Computed values

Calculations on Lu4MnNi3Si4 in P2_1/m with DFT-LDA yield a net magnetic moment of 0.00 μB per atom.
With r²SCAN, we obtain for TiCoAl2 in Cmcm a net magnetic moment of 0.00 μB per atom.
Calculations on LiMnPtSi in F-43m with r²SCAN yield a net magnetic moment of 1.00 μB per atom.
With r²SCAN, we obtain for garnet-type calcium scandium germanate a net magnetic moment of 0.00 μB per atom.
Calculations on AgNiCrF6 in F-43m with r2SCAN+U yield a net magnetic moment of 0.56 μB per atom.
Calculations on sodium hexachlorozirconate (Na2ZrCl6) in Pnnm with r²SCAN yield a net magnetic moment of 0.00 μB per atom.
With HSEsol, we obtain for MgInPTe in Cc a net magnetic moment of 0.00 μB per atom.
Calculations on Y3SbTe2Cl2 in Cmmm with r2SCAN+rVV10 yield a net magnetic moment of 0.00 μB per atom.
With r²SCAN, we obtain for RbAgO in I4/mmm a net magnetic moment of 0.00 μB per atom.
Calculations on CaReO3 in P-1 with r²SCAN yield a net magnetic moment of 0.00 μB per atom.
Calculations on cesium bromide (CsBr) in Cmcm with GGA-PBE yield a net magnetic moment of 0.00 μB per atom.
Calculations on Bi2MgTe4 in R-3m with rev-vdW-DF2 yield a net magnetic moment of 0.00 μB per atom.
With GGA-PBEsol, we obtain for CuMnGa4S8 in P1 a net magnetic moment of 0.29 μB per atom.
With r²SCAN, we obtain for KLiV2O6 in C2/c a net magnetic moment of 0.00 μB per atom.
With r2SCAN+D4, we obtain for SiH3Br in P21/c a net magnetic moment of 0.00 μB per atom.
With GGA-PBE, we obtain for Zr5Ru6As6 in Im-3m a net magnetic moment of 0.00 μB per atom.